Computed values

Pd6Pt2Au3 (P-1) was studied in r²SCAN, where its average net Bader charge per Pd atom equals 0.08 e, its average net Bader charge per Pt atom equals -0.17 e and its average net Bader charge per Au atom equals -0.06 e.
Sc6ZnGa5 (Cmmm) was studied in r²SCAN, where its average net Bader charge per Sc atom equals 1.38 e, its average net Bader charge per Zn atom equals -1.09 e and its average net Bader charge per Ga atom equals -1.44 e.
Within r2SCAN+U+rVV10, RbCo2RhCl8 (R-3) is found to have an average net Bader charge per Rb atom of 0.89 e, an average net Bader charge per Co atom of 1.22 e, an average net Bader charge per Rh atom of 1.03 e and an average net Bader charge per Cl atom of -0.54 e.
RhNpO4 (I41md) was studied in r2SCAN+U, where its average net Bader charge per Rh atom equals 1.45 e, its average net Bader charge per Np atom equals 2.70 e and its average net Bader charge per O atom equals -1.04 e.